Computed values

Q: What does DD-PBE0 on HSE06 geometries give for Zr at the Hf position complexed with the O vacancy in monoclinic hafnia (charge -1, spin 1/2, on the O site with 4 Hf at a mean 2.20 Å, about C1 symmetry, nucleus: Hf with 7 O at 2.04 to 2.25 Å, 5.74 Å from the atom with the most spin)?
A: The ∫(ρ↑ − ρ↓) dV over the atom's Voronoi cell is 0.007 electrons.